Formula	Case	Method	Remark	Result
clean diamond(100)-(2×1) surface with symmetric dimers	surface C atom (bonded to 3 C, and to C of the adsorbate; 0.1 Å above the adsorbate-free surface's top heavy atom) beside reacted Hf(NMe2)4 (split into C8H23HfN4 (on C) and H (on C)), surface coverage 0.99 nm⁻²	r2SCAN+rVV10	other products may be lower	d_min(C–C) 1.53 Å; longest C–C bond length 1.61 Å; C–C bond length to the adsorbate 1.53 Å
uncovered (0001) face of ruthenium	C atom (in C7H9; bonded to 3 C, and to Ru of the surface) of the adsorbed product of the step Ru(EtCp)2 → Ru(EtCp)* + EtCp*, surface coverage 0.99 nm⁻²	r2SCAN+rVV10	the product may have lower forms	d_min(C–C) 1.43 Å; longest C–C bond length 1.50 Å; adsorbate–surface C–Ru bond length 2.54 Å; z coordinate relative to the highest non-hydrogen atom of the slab without adsorbate 2.2 Å